DFT results

monoclinic HfO2 [P21/c], Os on Hf's site, charge 0, spin 1, about C1 symmetry, nucleus: Hf with 7 O at 2.04 to 2.29 Å, 3.35 Å from the atom with the most spin, mean of 2 alike
functional: PBEsol on HSE06 geometries
remark: hardly checked against measurements for such a metal; the isotropic part lacks core polarization
¹⁷⁷Hf Fermi contact hyperfine interaction: 9.76 MHz
¹⁷⁷Hf anisotropic hyperfine parameter b (A∥ = a + 2b): 0.55 MHz

HfZrO4 [Pc], Al on Zr's site next to N on O's site, polar orthorhombic phase, Hf and Zr in alternate (001) planes, charge +1, spin 1/2, on the O site with 1 Hf and 2 Zr at a mean 2.11 Å, about C1 symmetry, nucleus: Hf with 6 O at 2.03 to 2.20 Å and 1 N at 2.34 Å, 2.34 Å from the atom with the most spin
functional: PBEsol on HSE06 geometries
remark: the isotropic part lacks core polarization
¹⁷⁷Hf Fermi contact hyperfine interaction: -14.0 MHz
¹⁷⁷Hf anisotropic hyperfine parameter b (A∥ = a + 2b): -0.49 MHz